{"compound": "alpha-quartz GeO2", "system": "ε_[0001] = -2%, uniaxial", "method": "AM05", "remark": "doubtful", "directional harmonic mean hole mass ⟨1/mh*⟩⁻¹ [m₀]": 4.535}
{"compound": "orthorhombic SnSrO3", "space_group": "No. 62", "system": "[001]–[010] shear strain: +5.4%", "method": "DFT (LDA)", "directional harmonic mean hole mass ⟨1/mh*⟩⁻¹ [m₀]": 1.868}
{"compound": "TiWO5", "space_group": "Pmc21", "system": "+0.75% uniaxial strain along [100]", "method": "DFT-PBEsol", "remark": "doubtful", "directional harmonic mean hole mass ⟨1/mh*⟩⁻¹ [m₀]": 4.350}
{"compound": "Mg2CdHgTe4", "space_group": "I-4", "method": "DFT-PBEsol", "directional harmonic mean hole mass ⟨1/mh*⟩⁻¹ [m₀]": 0.243}